According to r2SCAN, a chromium dopant on a vanadium site in CsCl-type VRu (1 in 16) has a density of states within about 0.4 eV of the Fermi level of 0.963 states/eV per atom, a spin polarisation near the Fermi level of 56.37 %, a net spin moment of the cell of 14.4 μB and a largest spin moment on one atom of 3.143 μB.
According to r2SCAN, the neutral cobalt self-interstitial in rhombohedral Ta2Co3Au2 [No. 166] (28-atom cell) (remark: doubtful: the cells may be in different spin or electronic states, so their differences needn't come from the stated change) has a density of states within about 0.4 eV of the Fermi level of 0.553 states/eV per atom.
At the PBEsol level, Be substituting for Ge in Fe3Ge [Pm-3m] (1 in 8) shows a density of states within about 0.4 eV of the Fermi level of 0.802 states/eV per atom, a spin polarisation near the Fermi level of -47.42 %, a net spin moment of the cell of 51.69 μB and a largest spin moment on one atom of 2.239 μB.
At the LDA level, a neutral cobalt-on-nickel antisite defect (site 4 of 5) in orthorhombic Co3Ni5 [No. 25] (32-atom cell) shows a density of states within about 0.4 eV of the Fermi level of 1.265 states/eV per atom, a spin polarisation near the Fermi level of -61.56 %, a net spin moment of the cell of 32.96 μB and a largest spin moment on one atom of 1.636 μB.
According to PBEsol, monoclinic Fe2Co3Pt2 [No. 12] has a density of states within about 0.4 eV of the Fermi level of 1.134 states/eV per atom, a spin polarisation near the Fermi level of -40.63 %, a shear modulus (Hill average) of 90.72 GPa, a Young's modulus (Hill average) of 240.2 GPa, a largest spin moment on one atom of 2.688 μB and a Poisson's ratio (Hill average) of 0.324.
At the r2SCAN level, orthorhombic ScZr2Co [No. 62] shows a density of states within about 0.4 eV of the Fermi level of 1.030 states/eV per atom.
According to r2SCAN, Ti6Rh7Al16 [Fm-3m] has a density of states within about 0.4 eV of the Fermi level of 0.520 states/eV per atom.
At the PBEsol level, a neutral Ni vacancy (next to 4 Au, 4 In and 3 Ni) in Ni2AuIn2 [P3m1] (30-atom cell) shows a density of states within about 0.4 eV of the Fermi level of 0.579 states/eV per atom.
According to TM, a neutral scandium-on-gallium antisite defect in cubic Sc2CoGa [No. 225] (32-atom cell) (remark: not the ground state) has a density of states within about 0.4 eV of the Fermi level of 0.693 states/eV per atom, a spin polarisation near the Fermi level of 1.35 %, a net spin moment of the cell of 6.64 μB and a largest spin moment on one atom of 1.373 μB.
At the HSE06 level, monoclinic VMo4Ge3 [No. 15] shows a density of states within about 0.4 eV of the Fermi level of 0.432 states/eV per atom.
At the SG4 level, an iodine dopant on a tellurium site (site 4 of 6) in monoclinic Ge3Bi2Te6 [No. 8] (1 in 18) shows a density of states within about 0.4 eV of the Fermi level of 0.317 states/eV per atom.
According to HSE06, La2GaSb4 [P-4m2] has a density of states within about 0.4 eV of the Fermi level of 0.233 states/eV per atom.
According to optB86b-vdW, orthorhombic molybdenum diphosphide [No. 36] has a density of states within about 0.4 eV of the Fermi level of 0.186 states/eV per atom.
At the HSE12s level, an aluminum dopant on a germanium site (next to 4 Co, 1 Pd and 4 Pt) in tetragonal PdPtCo2Ge2 [No. 99] (1 in 8) shows a density of states within about 0.4 eV of the Fermi level of 0.229 states/eV per atom, a spin polarisation near the Fermi level of 10.59 %, a net spin moment of the cell of 12.16 μB and a largest spin moment on one atom of 1.755 μB.
According to r2SCAN, a neutral La interstitial in LaNi3Cu2 [P6/mmm] (36-atom cell) has a density of states within about 0.4 eV of the Fermi level of 0.548 states/eV per atom.
At the r²SCAN+SOC level, a neutral vacant tungsten site (site 1 of 3) in tetragonal TaNbW6 [No. 123] (32-atom cell) shows a density of states within about 0.4 eV of the Fermi level of 0.543 states/eV per atom.